Calculated properties

Within r2SCAN+rVV10, Hg3As4O8 (space group P21/c) is found to have a bulk modulus of 16 GPa.
Zr3Nb2 (space group R-3m) was studied in DFT (r2SCAN), where its bulk modulus equals 111 GPa.
Cr2SiO5 (space group I41/amd) was studied in DFT (r2SCAN), where its bulk modulus equals 211 GPa.
Within DFT (r2SCAN), Ca2Ta2O7 (space group Imma) is found to have a bulk modulus of 157 GPa.
Within DFT (r2SCAN), Co3P (space group Cmcm) is found to have a bulk modulus of 207 GPa.
Within DFT (r2SCAN), Ti4Fe3Co (space group Im-3m) is found to have a bulk modulus of 124 GPa.
FePt2TaO8 (space group Immm) was studied in r2SCAN+U, where its bulk modulus equals 246 GPa.
Within DFT (r2SCAN), MgZnBr4 (space group Cmcm) is found to have a bulk modulus of 25 GPa.